DFT results

We ran r2SCAN meta-GGA on orthorhombic LaCu₂Sn [Pmmn] and found that its calculated Eg^SOC is 0.00 eV.

When LiSnRuO4 [Imma] is calculated with r2SCAN meta-GGA, the calculated Eg^SOC is 0.00 eV.

When hexagonal AcNi₃Cu₂ [P6/mmm] is calculated with r2SCAN meta-GGA, the calculated Eg^SOC is 0.00 eV.

We ran r2SCAN meta-GGA on cubic Ti₂VW [F4̄3m] and found that its calculated Eg^SOC is 0.00 eV.

We ran r2SCAN meta-GGA on orthorhombic MgRhIr₂ [Imma] and found that its calculated Eg^SOC is 0.00 eV.

We ran r2SCAN meta-GGA on tetragonal YScAu₄ [P4/mmm] and found that its calculated Eg^SOC is 0.00 eV.

We ran r2SCAN meta-GGA on YMg2Au2Ga2 [R-3m] and found that its calculated Eg^SOC is 0.00 eV.

When tetragonal YPd₂Au₄ [I4/mmm] is calculated with r2SCAN meta-GGA, the calculated Eg^SOC is 0.00 eV.

When orthorhombic YIrIn₄ [Pmma] is calculated with r2SCAN meta-GGA, the calculated Eg^SOC is 0.00 eV.

We ran r2SCAN meta-GGA on cubic YScAuIn [F4̄3m] and found that its calculated Eg^SOC is 0.00 eV.

We ran HSE06 hybrid DFT on rhombohedral Zr₅P₂Te₄ [R3̄m] and found that its calculated Eg^SOC is 0.00 eV.

We ran HSE06 hybrid DFT on Zr2SnGeTe2 [P-4m2] and found that its calculated Eg^SOC is 0.00 eV.

When Pd4Cu3Sb [Pmma] is calculated with r2SCAN meta-GGA, the calculated Eg^SOC is 0.00 eV.

We ran r2SCAN meta-GGA on monoclinic Th₄P₃N₂ [C2/m] and found that its calculated Eg^SOC is 0.00 eV.

We ran r2SCAN meta-GGA on triclinic Ni₂PdPt₅ [P1] and found that its calculated Eg^SOC is 0.00 eV.

When W3Al8 [C2/m] is calculated with r2SCAN meta-GGA, the calculated Eg^SOC is 0.00 eV.

When tetragonal HfNbAu [P4/nmm] is calculated with r2SCAN meta-GGA, the calculated Eg^SOC is 0.00 eV.

When monoclinic Hf₄Ni₂Al₅ [P2/m] is calculated with r2SCAN meta-GGA, the calculated Eg^SOC is 0.00 eV.

When hexagonal BiPt₂Te₂ [P6₃/mmc] is calculated with HSE06 hybrid DFT, the calculated Eg^SOC is 0.00 eV.

We ran r2SCAN meta-GGA on tetragonal Ta₄CrMn [P4/mmm] and found that its calculated Eg^SOC is 0.00 eV.

When tetragonal NbAuGa₂ [P4/mmm] is calculated with r2SCAN meta-GGA, the calculated Eg^SOC is 0.00 eV.

We ran HSE06 hybrid DFT on Ta2Se3 [C2/m] and found that its calculated Eg^SOC is 0.00 eV.

We ran r2SCAN meta-GGA on monoclinic CaMgAuAl [C2/m] and found that its calculated Eg^SOC is 0.00 eV.

We ran HSE06 hybrid DFT on AgAu2Bi [P4/mmm] and found that its calculated Eg^SOC is 0.00 eV.

We ran r2SCAN+U on cubic K₄U₃PuO₁₂ [Im3̄m] and found that its calculated Eg^SOC is 0.84 eV.

When monoclinic HfZr₂Ni₃PdAs₄ [Pm] is calculated with HSE06 hybrid DFT, the calculated Eg^SOC is 0.00 eV.

We ran r2SCAN meta-GGA on tetragonal Ba₂Pd₄Sn₃Ge [P4̄m2] and found that its calculated Eg^SOC is 0.00 eV.

We ran r2SCAN meta-GGA on tetragonal Ta₂MoGa [P4/mmm] and found that its calculated Eg^SOC is 0.00 eV.

We ran r2SCAN+rVV10 on La2Pt2Te [P4/mbm] and found that its calculated Eg^SOC is 0.00 eV.

We ran r2SCAN meta-GGA on Li4Hg3Bi [I4/mmm] and found that its calculated Eg^SOC is 0.00 eV.

We ran r2SCAN+rVV10 on rhombohedral MnGeTe₃ [R3̄] and found that its calculated Eg^SOC is 0.00 eV.

When Au3ZnGa [P21/m] is calculated with r2SCAN meta-GGA, the calculated Eg^SOC is 0.00 eV.